DFT results

Calculations on an adsorbed Al atom on the Ca termination of C15 Al2Ca(100) (without reconstruction, thermodynamically most stable termination) with r2SCAN + transition-state theory with r2SCAN vibrations (remark: this method missed its lab check on pure metals' adatoms; uses lower magnetic states in which it wasn't relaxed; this ideal face wouldn't be stable in equilibrium) yield a log10 of the defect diffusion coefficient in cm²/s at 300 °C along the slower of two orthogonal surface directions of -9.3, a log₁₀(δD_s in cm³/s) at 100 °C (slower of two orthogonal surface directions, stoichiometric crystal) of -25.7, a log₁₀(δD_s in cm³/s) at 300 °C (slower of two orthogonal surface directions, stoichiometric crystal) of -20.1 and a log₁₀(δD_s in cm³/s) at 400 °C (slower of two orthogonal surface directions, stoichiometric crystal) of -18.5.
Calculations on an excess Ru atom in non-crystalline HfO2 (-1 charge state, Fermi level at the middle of the gap, averaged over supercells using the most stable site in each) with HSE06 on r2SCAN geometries (remark: not checked against measurements; a learned potential made the glass; the glass settled further in some cells) yield a dissolution energy with respect to a free Ru atom of -0.77 eV.